Calculated properties

compound & case & theory & remark & ²⁵Mg Fermi contact term a$_{iso}$ [MHz] & anisotropic ²⁵Mg hyperfine coupling constant b (A∥ = a + 2b) [MHz] \\
\hline
MgO & H–Na defect pair ($\mathrm{H_{i}}$–$\mathrm{Na_{Mg}}$), charge -1, spin 1/2, about C3v symmetry, nucleus: Mg with 6 O at 1.98 to 2.12 Å, 3.53 Å from the atom with the most spin, mean of 3 alike & r2SCAN on HSE06 geometries & this charge is never the stable one; the isotropic part lacks core polarization & -1.04 & -0.19 \\